DFT results

hybrid DFT (HSE06) run on TiMoCo2Ge2 (titanium molybdenum cobalt germanide) [P-42c, tetragonal] finished: computed smallest valence-to-conduction band separation at the same k-point = 1.24 eV
DFT (r2SCAN) run on Zn3ScN3 (zinc scandium nitride) [P6_3/mmc, hexagonal] finished: computed smallest valence-to-conduction band separation at the same k-point = 0.92 eV
r2SCAN+U+rVV10 run on AgVNO5 [P21/c] finished: computed smallest valence-to-conduction band separation at the same k-point = 1.68 eV
HSE06+D3 run on C2N2S [Pbca, orthorhombic] finished: computed smallest valence-to-conduction band separation at the same k-point = 5.45 eV, ρ_calc = 1.32 g/cm3, decomposition energy ΔEd (compound minus competing phases) = 718 meV per atom
hybrid DFT (HSE06) run on Fe2GeO5 [P42/mbc] finished: computed smallest valence-to-conduction band separation at the same k-point = 3.62 eV, ρ_calc = 4.94 g/cm3, decomposition energy ΔEd (compound minus competing phases) = 82 meV per atom
hybrid DFT (HSE06) run on CaMnIrO6 (calcium manganese iridium oxide) [P-31c, trigonal] finished: computed smallest valence-to-conduction band separation at the same k-point = 2.09 eV
hybrid DFT (HSE06) run on MgMn2Te3 (magnesium manganese telluride) [P6_3/mcm, hexagonal] finished: computed smallest valence-to-conduction band separation at the same k-point = 1.46 eV, computed electronic band gap Eg with SOC included = 1.07 eV
DFT (r2SCAN) run on Sr2YSnN3 (strontium yttrium tin nitride) [P2_1/m, monoclinic] finished: computed smallest valence-to-conduction band separation at the same k-point = 1.30 eV